First-principles data

clean Ru(0001), recoil ejection of Ru from the surface, kick along the outward normal to the Ru atom, which has 9 Ru-Ru bonds to the surface and is outermost, 0.76 nm² cell at 0 K by r²SCAN molecular dynamics (remark: not checked against measurements) → outward kinetic energy left to the Ru once it has escaped (estimated after a recoil of 8.643 eV) 0.34 eV, outward kinetic energy left to the Ru once it has escaped (estimated after a recoil of 11.59 eV) 3.31 eV